(100) surface of δ-ZnCl2, reaction Zn* + 2 Cl* + C2H6(g) → Zn vacancy + ZnCl(C2H5)(g) + HCl(g) at a top Zn atom (originally bonded to 4 Cl), 1.82 nm² surface cell
functional: r²SCAN+rVV10
remark: this method missed its lab check on which materials etch
overall reaction energy per atom removed: 4.05 eV

pristine iridium (111) substrate, C atom (bonded to H and 2 C, and to 2 Ir of the surface; C-C 1.45 to 1.48 Å, C-surface Ir 2.14 to 2.34 Å) of intact adsorbed CoCp2, areal coverage of 0.98 per square nanometer
functional: RPBE ΔSCF on r²SCAN+rVV10 geometries
remark: not checked against measurements; partly dissociated, with a bond stretched by over 18%
core-level C 1s binding-energy shift (relative to C bonded to 4 H in gaseous CH4, after adding the adsorbate-free surface's work function): -0.72 eV

gas-phase Al⁻ formation from Al(SH)⁻ by SH elimination
functional: ωB97M-V//ωB97X-D3(BJ)
remark: not checked against measurements; more diffuse functions might bind the anion more
dissociation energy at 0 K: 3.82 eV

atomic O adsorbed on θ-TaN(0001), with a full layer of NH in the places of the next N, coverage 1.12 per nm²
functional: rev-vdW-DF2
remark: an idealized termination; a bond of the surface opens
shortest bond from adsorbate O to surface Ta: 1.74 Å

polar orthorhombic (Pca21) ZrO2 with Si on 6.25% of the cation sites, (001) film, εxx = εyy = -3%, single SQS cell (Zr30Si2O64)
functional: r²SCAN+rVV10
effective coordination number of Si: 4.6
mean bond length of Si: 1.739 Å
effective coordination number of Zr: 6.6
mean bond length of Zr: 2.123 Å
effective coordination number of O: 3.1
mean bond length of O: 2.072 Å

AlF overlayer on Rh(111), surface cell area 1.01 nm²
functional: RPBE//rev-vdW-DF2
remark: not checked against measurements; lies above a mixture of thinner and denser layers in rev-vdW-DF2
mean adsorption energy per adsorbate (negative if bound) (4.0 per nm²): -2.97 eV
mean adsorption energy per adsorbate (negative if bound) (6.0 per nm²): -2.94 eV
mean adsorption energy per adsorbate (negative if bound) (9.9 per nm²): -2.93 eV

amorphous oxide with a metal composition of In:Ga:Zn = 4:2:3, O atom (bonded to 2 In and 1 Ga; to 2 In, 1 Ga and 1 Zn without the defect; 2.27 Å from the defect) at an O vacancy (charge +2; the missing O was bonded to 2 In, 1 Ga and 1 Zn; nearest metals Zn at 2.0 Å, In at 2.3 Å, In at 2.4 Å, Ga at 2.5 Å and Ga at 2.7 Å)
functional: LAK on r²SCAN geometries
remark: such values missed their lab check; a learned potential made the glass
quadrupole coupling C_Q of ¹⁷O: 4.77 MHz

transfer of CH3 from adsorbed Mo(CH3) to the Mo(110) surface, leaving a Mo adatom
functional: optB88-vdW//rev-vdW-DF2
remark: the same calculation in rev-vdW-DF2 missed its lab check
activation barrier from the adsorbed reactant: 0.04 eV

CoH(PF2) on the mixed aluminum/cobalt-terminated CoAl (110) surface
functional: rev-vdW-DF2
remark: some starts fell apart, so it may be short-lived
net Bader charge on the adsorbate: -1.19 e
work function change on adsorption (one adsorbate per 0.91 nm²): 0.32 eV
highest harmonic wavenumber of the adsorbate: 1338 cm-1

rutile tin dioxide, Sn vacancy (V_Sn), charge -3, spin 1/2, about C1 symmetry, nucleus: O with 3 Sn at 2.07 to 2.08 Å, 2.61 Å from the atom with the most spin
functional: r²SCAN on HSE06 geometries
remark: in a test radical the isotropic part was over 25% off the all-electron value
isotropic ¹⁷O hyperfine coupling a: -16.6 MHz
axial ¹⁷O hyperfine coupling b (A∥ = a + 2b): -15.5 MHz

amorphous Si3N4 surface with 4.3 NH2 nm⁻² and 4.3 NH nm⁻², reaction W(CO)6 → W(CO)5* + CO, 1.16 nm² periodic slab, gas held at 10 Pa
functional: transition-state theory on optB88-vdW//r²SCAN+rVV10
remark: r2SCAN+rVV10 missed its lab check on sticking probabilities; its edge-sharing tetrahedra may be unusually reactive; one patch of a glass that a learned potential made; the slab has a lower form; with estimated vibrations
Arrhenius activation energy of the reaction from the adsorbed state (250 °C): 1.24 eV
log10 of the rate constant of the reaction from the adsorbed state in s⁻¹ (250 °C): 0.4
log10 of the reverse rate constant in s⁻¹ (250 °C): 2.9
log10 of the reaction probability per collision (250 °C): -11.0

Mg-for-W substitution in a freestanding 2H-phase WSe2 monolayer
functional: dielectric-dependent range-separated hybrid r²SCAN
remark: such values missed their lab check
transition level above valence band (-1/-2): 2.30 eV
transition level below conduction band (-1/-2): 0.27 eV
transition level relative to the vacuum level (-1/-2): -3.46 eV

amorphous In-Ga-Zn oxide (In:Ga:Zn = 4:1:1), In atom (neighbours O at 2.07, 2.09, 2.18 and 2.31 Å; H at 1.91 Å; nearest metal In at 3.33 Å; 1.91 Å from the defect) at interstitial H (charge -1; as H on metal; nearest metals In at 1.9 Å, In at 2.0 Å, Ga at 2.8 Å, In at 3.0 Å and In at 3.1 Å)
functional: HSE06 on r²SCAN geometries
remark: such values missed their lab check, which had only other elements; a learned potential made the glass; usually not the lowest form at this charge
quadrupole coupling C_Q of ¹¹⁵In: 176 MHz
field-gradient asymmetry η: 0.87

P21/c ZrO2 with 6.25% of the cations replaced by Y, charge-balanced by O vacancies at 1.56% site concentration, film constrained in plane to the (001) net of the polar phase, biaxially strained by -3%, own lowest-energy orientation, alloy modeled by one Zr30Y2O63 SQS
functional: r2SCAN meta-GGA
remark: not checked against measurements
mean static permittivity (at fixed strain): 18.6
static permittivity normal to the film (at fixed strain, with its long axis along the film's normal and its twofold axis in the film's plane): 16.2
mean optical permittivity: 4.77
lowest principal static permittivity (at fixed strain): 16.0
middle principal static permittivity (at fixed strain): 19.3
highest principal static permittivity (at fixed strain): 20.5

single Pb atom inserted into an organosilicate glass network (SiCOH) with a 2:3 ratio of methyl groups to Si atoms, defect charge 0, energetically preferred site of each cell, arithmetic mean over cells
functional: HSE06 on r²SCAN geometries
remark: not checked against measurements; the glass is a bond-switching model
solution energy (against a free Pb atom): -0.26 eV

α-quartz silica [P3221], Y atom occupying a Si lattice site (Y_Si), charge +1, spin 1, about C1 symmetry, nucleus: O with 1 Si at 1.59 Å and 1 Y at 2.06 Å, 2.59 Å from the atom with the most spin
functional: DD-PBE0 on HSE06 geometries
remark: a lower, rearranged state exists
isotropic ¹⁷O hyperfine coupling a: -16.8 MHz
axial ¹⁷O hyperfine coupling b (A∥ = a + 2b): -3.00 MHz
quadrupole coupling eQVzz/h of ¹⁷O: -2.67 MHz
net spin on the atom (in its Voronoi cell): 0.034 electrons

transition state of the gas-phase ligand exchange Ni(CH2CHCH2)Cp + AlCl3 → Ni(CH2CHCH2)Cl + AlCpCl2, singlet channel, step 1 out of 2
functional: ωB97X-D3(BJ)
magnitude of the imaginary frequency: 96 cm-1
total Hirshfeld charge on the first reactant's atoms: 0.32 e

silicon, substitutional Te dopant (Te_Si), charge 0, atom: Te with 4 Si at 2.64 to 2.68 Å, part of the defect
functional: HSE06 ΔSCF on r²SCAN geometries
remark: such values missed their lab check, which had only other elements; one k-point can split like atoms by about 0.3 eV; less sure, as charge may have moved towards the hole
core-level Te 3d binding-energy shift (relative to Te on Si's site at charge +2): -1.28 eV

the asymmetric 111° grain boundary (1 0 1)/(-5 -3 1) in MnP-type NiSi
functional: r2SCAN meta-GGA
remark: not checked against measurements
grain boundary energy: 1.12 J/m²

a free-standing (110) film of 4 cation layers cut from rutile (P42/mnm) TiO2, 2×1 cell, with 2 × (O replaced by 2 F) on each face per 38 Å² cell
functional: LDA on r²SCAN+rVV10 geometries
remark: not checked against measurements
surface energy (mean of both faces, relative to the crystal and free HF and H2O at 0 K): -0.43 J/m²
energy change from the bare film (per O replaced by 2 F, taking up HF and giving off H2O, negative if favorable): -1.437 eV
magnitude of the difference between its faces' vacuum levels: 0.00 eV

fluorinated β-Ga2O3(010) with 11.6×10¹⁴ F/cm², ligand transfer F* + AlCl(CH3)2 → Cl* + AlF(CH3)2, which hands Cl to a top Ga atom (originally bonded to 3 F and 2 O; already with 1 Cl in place of as many F), 1.37 nm² surface cell
functional: ωB97M-V//r²SCAN+rVV10
remark: r2SCAN+rVV10 missed its lab check on barriers; a higher saddle may lie on the way; the surface is metastable, as it has a lower form
activation barrier (from the adsorbed state): 0.41 eV
transition-state energy (relative to the separated reactants): -1.67 eV

SiH2I* → SiHI* + H* on the Si-terminated TaSi2(10-12) surface
functional: harmonic transition-state theory on r²SCAN+rVV10//rev-vdW-DF2
remark: the same calculation in rev-vdW-DF2 missed its lab check on barriers
log10 of the forward rate constant in s⁻¹ (200 °C): 10.8
log10 of the forward rate constant in s⁻¹ (300 °C): 11.3
log10 of the forward rate constant in s⁻¹ (400 °C): 11.6
log10 of the backward rate constant in s⁻¹ (300 °C, per site at unit coverages): 7.5

solution equilibrium I^- + [Fe(H2O)6]^3+ <=> [FeI(H2O)5]^2+ + H2O with water as the solvent
functional: r²SCAN-D4/SMD//B3LYP-D4 with no outer waters
remark: the same calculation in ωB97M-V/SMD missed its lab check; the method's mean absolute error on like measurements is 8.8 log units
log10 of the binding constant at 25 °C: 10.6

a free-standing (010) film of 6 cation layers cut from monoclinic (P21/c) ZrO2, with 2 HCl taken up on each face per 27 Å² cell
functional: r²SCAN on r²SCAN+rVV10 geometries
remark: not checked against measurements; sensitive to the arrangement of H
magnitude of the difference between its faces' vacuum levels: 0.00 eV

Pt(MeCp)Me3 adsorbed on bare α-Al2O3(0001), molecular adsorption, coverage 0.73 nm⁻²
functional: rev-vdW-DF2//r²SCAN+rVV10
remark: not checked against measurements
adsorption energy (negative if bound): -1.12 eV

gaseous InCl2(NEt2), name: dichloro(diethylamido)indium
functional: ωB97X-D3(BJ)
shortest In-Cl distance (center to ligand): 2.299 Å
longest In-Cl distance (center to ligand): 2.314 Å
In-N distance: 1.983 Å
Cl-In-Cl angle: 113 degrees
smallest Cl-In-N angle: 115 degrees
largest Cl-In-N angle: 132 degrees

free-standing rock-salt (Fm-3m) AlN(110) slab with 7 cation layers, zero adsorbate coverage
functional: one-shot HSE06 on r²SCAN+rVV10 orbitals and geometries
remark: this method missed its lab check; the k-mesh can miss a band edge
ionisation energy (from the bulk band edge, mean of both faces): 6.19 eV

gallium antimonide [F-43m], (111) coherent twin boundary, rotation twin, in-plane biaxial strain of −2%
functional: HSE06 on r²SCAN geometries
remark: not checked against measurements
fault energy: 15.0 mJ/m²

AlN (wurtzite), In content 16.7% of cation sites, zero stress, one Al40In8N48 special quasirandom structure (SQS), single-domain
functional: HSE06 hybrid DFT
remark: not checked against measurements
elastic constant C11: 366 GPa
elastic constant C12: 135 GPa
elastic constant C13: 107 GPa
elastic constant C33: 360 GPa
elastic constant C44: 105 GPa

free pair of neutral manganese and gold atoms, lowest-energy spin-unrestricted solution found
functional: scalar-relativistic r²SCAN
remark: spin-contaminated, so the true ground state's may differ
net number of unpaired spins (0.6 Å apart): 2

bare TiN(100), reaction Ru(tmm)(CO)3 → Ru(tmm)(CO)2* + CO* (Ru(tmm)(CO)3 = tricarbonyl(trimethylenemethane)ruthenium) at a full inhibitor layer of methanethiol (bound by MeSH → CH3S* + ½ H2; 6.2 per nm²), less one molecule per cell,, 1.78 nm² cell
functional: r²SCAN+rVV10
remark: not checked against measurements; an unconfirmed saddle; other bonds change too
transition-state energy (relative to the separated reactants): 2.10 eV
activation barrier (from the adsorbed state): 2.46 eV
shift of the transition-state energy by the inhibitor (inhibited less uninhibited surface, each at its best site): 2.87 eV

Mo_2 on Ru(0001)-(2×2)-O (0.25 ML, hcp sites), best structure from the search, no reaction with the substrate
functional: RPBE
remark: the same calculation in r2SCAN+rVV10 missed its lab check; rests on an intact structure that is metastable against reacting with the surface
binding energy per atom against isolated adatoms (positive if bound): 0.50 eV
energy to detach one atom as an isolated adatom: 1.00 eV
energy per atom relative to the bulk metal: 1.76 eV
binding energy per atom against free atoms (positive if bound): 3.89 eV